Computed values

Compound; Space group; Case; Theory; Remark; Result
WFeRu₆; P4/mmm, #123; -; DFT-PBEsol; not the ground state; "a 5.333 Å; lattice parameter c 3.763 Å; mass per unit volume 13.13 g/cc; avg. NN distance rNN 2.615 Å; shortest Ru nearest-neighbour distance 2.577 Å; longest Ru bond length in the first coordination shell 2.756 Å"
Ca₄SbBr₅; C2/m, #12; -1.5% uniaxial strain along [010]; hybrid DFT (HSE06); -; volume per atom 34 Å³/atom
TaMoRuRh₅; Pmm2, #25; -; DFT-PBEsol; -; volume per atom 14 Å³/atom
NbReS₃Se; P3m1, #156; -; rVV10; -; B0 47 GPa